When a (111) film of Mg3Lu (about 10 Å thick, with Y for the outermost Lu) is calculated with LDA, the mean distance to the nearest neighbour is 3.100 Å, the height between the outermost atoms is 7.850 Å and the distance from a replaced site to the nearest atom of the rest of the film is 3.169 Å.
When the (11-20) WP surface (P-6m2, hexagonal) (film 6.4 angstroms in thickness) is calculated with PBEsol, the mean distance to the nearest neighbour is 2.407 Å, the distance between the film's outermost nuclei is 5.182 Å and the shortest distance between two atoms is 2.365 Å.
We ran PBEsol on the (001) GaIn2 surface (I4/mmm, tetragonal) (film 6.3 angstroms in thickness) and found that its mean distance to the nearest neighbour is 3.054 Å, its distance between the film's outermost nuclei is 4.037 Å and its shortest distance between two atoms is 3.054 Å.
We ran PBEsol on the (100) surface of TiPtSi2 (Pmn21) (8.0 Å film) and found that its mean distance to the nearest neighbour is 2.493 Å, its distance between the film's outermost nuclei is 6.239 Å and its shortest distance between two atoms is 2.449 Å.